Simulation summary

DFT-r2SCAN predicts that the (011) face of ordered Ni2Ge0.5Si0.5 [Pmn21] (without spin polarization) has an E_surf of 1.77 J m-2.